formula, symmetry, case, method, remark, solution energy of Zn relative to bulk Zn [eV]
TiN, Fm-3m, interstitial Zn, r2SCAN, not checked against measurements, 9.28